Simulation summary

| Formula | System | Theory | Remark | Adsorption energy of the intact molecule, negative when bound [eV] |
|---|---|---|---|---|
| amorphous Al₂O₃ film surface with an areal OH density of 7.2/nm² | dimethylbis(methylcyclopentadienyl)hafnium adsorbed, 2.22 nm² surface unit cell | HSE06-D3(BJ)//r2SCAN+rVV10 | not checked against measurements; includes a surface proton's move; one patch of a glass that a learned potential made; the slab has a lower form | -1.23 |
| TiN (100), bare | bis(cyclopentadienyl)ruthenium adsorbed on a full inhibitor layer of 3-hexyne (bound by hexyne → C6H9* + ½ H2; 2.8 per nm²), less one molecule per cell,, 1.78 nm² surface unit cell | optB88-vdW//r2SCAN+rVV10 | not checked against measurements | -1.04 |
| amorphous SiO₂ film surface with an areal OH density of 4.1/nm² | diethyl disulfide adsorbed, 1.45 nm² surface unit cell | optB88-vdW//r2SCAN+rVV10 | not checked against measurements; one patch of a glass that a learned potential made; the slab has a lower form | -1.28 |
| amorphous HfO2 with 6.7 OH per nm² | dimethylbis(methylcyclopentadienyl)hafnium adsorbed on a full inhibitor layer of bis(dimethylamino)dimethylsilane (bound by SiMe2(NMe2)2 + H* → SiC4H12N* + C2H7N; 1.7 per nm²), less one molecule per cell,, 1.19 nm² cell | optB88-vdW//r2SCAN+rVV10 | not checked against measurements; one patch of a glass that a learned potential made | -1.56 |
| bare Cu(111) slab | H2 adsorbed on a full inhibitor layer of methanethiol (bound by MeSH → CH3S* + ½ H2; 6.1 per nm²), 1.48 nm² surface unit cell | rev-vdW-DF2//r2SCAN+rVV10 | r2SCAN+rVV10 missed its lab check on layers' densities and losses | -0.05 |
| bare Mo(110) slab | MoCl5 adsorbed on a full inhibitor layer of trimethoxy(propyl)silane (bound by Si(nPr)(OMe)3 → SiC5H13O2* + CH2O* + ½ H2; 2.0 per nm²), less one molecule per cell,, 1.54 nm² surface unit cell | optB88-vdW//r2SCAN+rVV10 | not checked against measurements; its electronic state is in doubt | -6.70 |
| amorphous Si3N4 with 4.3 NH2 and 4.3 NH per nm² | bis(2,4-dimethylpentadienyl)ruthenium adsorbed on a full inhibitor layer of acetic acid (bound by AcOH + NH2* → C2H3O2* + NH3; 4.3 per nm²), 1.16 nm² cell | optB88-vdW//r2SCAN+rVV10 | not checked against measurements; one patch of a glass that a learned potential made; the slab has a lower form | -1.03 |
| bare Ru(0001) slab | RuO4 adsorbed on a full inhibitor layer of 3-hexyne (bound by hexyne → C6H9* + ½ H2; 3.2 per nm²), 1.57 nm² surface unit cell | rev-vdW-DF2//r2SCAN+rVV10 | not checked against measurements; the adsorbed precursor is ionized, so this holds only at about one per cell | -0.90 |
| bare W(110) slab | tetraisopropoxohafnium adsorbed on a full inhibitor layer of bis(dimethylamino)dimethylsilane (bound by SiMe2(NMe2)2 → SiC4H12N* + C2H6N*; 1.3 per nm²), 1.48 nm² surface unit cell | r2SCAN+rVV10 | not checked against measurements | -0.97 |